Within r²SCAN, an O vacancy with added F near the interface of Al2O3 on Ge(001) (0.4 Å into the amorphous Al2O3 from interface 1, the upper (001) face of Ge against Al2O3) (remark: one site in one model; includes a wider rearrangement of the stack; its depth differs with its charge; not checked against measurements) is found to have a binding energy referenced to a single F atom in vacuum (n-type limit with E_F at the Ge CBM, positive for exothermic binding) of 4.73 eV.